DFT results

formula & space group & case & theory & remark & result \\
\hline
BaSrPdAg & Amm2 & +2% biaxial strain in the (001) plane & DFT (PBEsol) & without LO-TO splitting & maximum zone-center phonon frequency (no LO-TO splitting) 127 cm-1 \\
HgInGaTe4 & I-4 & - & DFT (r2SCAN) & without LO-TO splitting & maximum zone-center phonon frequency (no LO-TO splitting) 209 cm-1 \\
monoclinic ordered Rb0.5Na0.5IO3 & Pm & - & DFT (PBEsol) & - & electron effective mass 0.41 mₑ \\
rhombohedral ordered In0.6Al0.4P0.8Sb0.2 & R3m & - & r²SCAN+rVV10 & - & cell volume per atom 25.0 Å^3/atom \\
Ba2LuO3F & P4/nmm & - & DFT (PBEsol) & - & directional harmonic mean hole mass ⟨1/m_h*⟩⁻¹ 1.369 mₑ; G_H 39.20 GPa; aggregate Young's modulus Y (VRH) 102.5 GPa; elastic stiffness coefficient c11 147.5 GPa; elastic stiffness coefficient c12 57.12 GPa \\
trigonal In3Al3PAs5 & P3m1 & - & MACE-MPA-0 (machine-learned potential) & - & ΔE_f -0.35 eV atom⁻¹ \\
orthorhombic PbMg3SeTe3 & Pmm2 & - & r²SCAN+rVV10 & - & theoretical smallest valence-to-conduction band gap at the same k-point 2.092 eV \\
monoclinic NaAgF2 & P21/m & uniaxial ε_[100] = +2%, ε_⊥ = 0 & PBEsol+D3(BJ)+SOC & - & theoretical smallest valence-to-conduction band gap at the same k-point 1.133 eV \\